With LAK on r²SCAN geometries, we obtain for an In atom (bonded to 6 O at 2.19 to 2.27 Å) in amorphous mixed oxide of indium, gallium and zinc in the atomic proportions 2:1:1 (defect-free, quenched sample 3) (remark: such values missed their lab check, which had only other elements; a learned potential made the glass) a QCC C_Q for In-115 of -107 MHz.